Computed values

Task: estimate the PBEsol result for diffusion of As along the fcc Cu Σ5 (210)[001] symmetric tilt GB (remark: the same calculation in r2SCAN missed its lab check).
Answer: energy of the substitutional As above the most stable state of As there 0.00 eV, energy of the pair of substitutional As and a vacancy on Cu sites above the most stable state of As there 0.43 eV and energy of the As interstitial or interstitialcy above the most stable state of As there 0.32 eV